DFT results

Within PBE+D3(BJ), melonite (nickel ditelluride) (-1% uniaxial strain parallel to [0001]) is found to have an average transverse strain of 0.264 %.

Zn$_{2}$SeS (space group P3m1, trigonal) (P3m1 ordering, 38% unlike pairs) was studied in HSE06@PBE, where its theoretical bandgap equals 2.5 eV.

HfTi$_{3}$Si$_{2}$Ge$_{2}$ (space group Pm, monoclinic) was studied in PBEsol, where its unit-cell parameter a equals 5.101 angstrom, its unit-cell edge length b equals 3.706 angstrom, its cell parameter along the c axis equals 6.647 angstrom, its calculated density equals 6.920 g/cm³, its average distance from each atom to its closest neighbor equals 2.540 angstrom and its β (conventional cell) equals 90.39 degrees.

ScInO$_{3}$ (space group R3c, rhombohedral) was studied in PBEsol (remark: without LO-TO splitting), where its maximum zone-center phonon frequency (no LO-TO splitting) equals 624 cm⁻¹.

TaWCN (space group P3m1, trigonal) was studied in SevenNet-0 (machine-learned potential), where its stiffness matrix element C44 equals 67.36 GPa, its Poisson's ratio (Voigt–Reuss–Hill average) equals 0.365, its polycrystalline longitudinal sound velocity equals 5.364 km/s, its transverse sound velocity v$_{t}$ of the polycrystalline aggregate equals 2.471 km/s and its elastic-constant Debye temperature T$_{D}$ equals 373.5 K.

Within PBE+D3(BJ), SnSSe (space group I212121) is found to have an energy relative to the Cc phase of 1.08 meV atom⁻¹.

Within SevenNet-l3i5 (machine-learned potential), Mg$_{6}$S$_{5}$Te (space group P3m1, trigonal) is found to have an incompressibility of 51 GPa.

Sr$_{2}$InMnO$_{5}$F (space group Pmmm, orthorhombic) was studied in HSEsol (remark: not the ground state), where its highest spin moment of any atom equals 2.600 Bohr magnetons.

Within PBEsol, HfSi$_{3}$CGe$_{3}$ (space group Pmm2, orthorhombic) is found to have a calculated density of 5.302 g/cm³, an average distance from each atom to its closest neighbor of 2.177 angstrom, a unit-cell parameter a of 3.864 angstrom, a unit-cell edge length b of 7.174 angstrom, a cell parameter along the c axis of 5.566 angstrom and a mean Hf-site bond distance (CN = 2) of 2.175 angstrom.

Within PBEsol, WMoGeSi$_{3}$ (space group Amm2, orthorhombic) (-0.5% (100) biaxial strain) (remark: doubtful) is found to have a near-Fermi-level density of states (DOS, window half-width ≈ 0.2 eV) of 0.099 states/eV per atom.

InTe (indium monotelluride) (space group R3m, rhombohedral) (keeping the InSe lattice) was studied in PBE+D3(BJ), where its average distance from each atom to its closest neighbor equals 2.724 angstrom and its mean Te-site bond distance (CN = 3) equals 2.770 angstrom.

La$_{2}$YScO$_{6}$ (space group Amm2, orthorhombic) (P = 15 GPa) was studied in PBEsol, where its unit-cell parameter a equals 3.724 angstrom, its unit-cell edge length b equals 8.938 angstrom, its cell parameter along the c axis equals 8.090 angstrom, its calculated density equals 6.262 g/cm³, its average distance from each atom to its closest neighbor equals 2.147 angstrom and its minimum distance from La to its nearest neighbors equals 2.283 angstrom.